| formula | symmetry | system | functional | remark | result | measured |
|---|---|---|---|---|---|---|
| AlP | #216 | using the AlAs cell parameters | PBE | without LO-TO splitting | highest phonon wavenumber at q = 0 (without LO–TO splitting) 368 cm-1 | unstrained AlP (F-43m): zone-centre TO phonon = 440 cm⁻¹ (300 K) |
| Hg2SeTe | #156 | - | LDA | - | lowest zone-center optical phonon frequency (negative if imaginary) 17.77 cm-1 | - |